crystal	space group	case	functional	result
orthorhombic Hf₂P₃	Cmcm	-	PET-OMat-S (machine-learned potential)	formation energy per atom -0.85 eV atom⁻¹
hexagonal NbZrSi₂	P6̄m2	at 5 GPa	r2SCAN meta-GGA	N(E) within ~0.2 eV of EF 0.445 states/eV per atom; ⟨vF⟩ 5.782 10⁵ m/s
Ta2CoCu	I4/mmm	-	GGA-PBEsol	formation energy per atom 0.01 eV atom⁻¹
rhombohedral Hg₆Pd	R3̄m	-	GGA-PBEsol	N(E) within ~0.2 eV of EF 0.373 states/eV per atom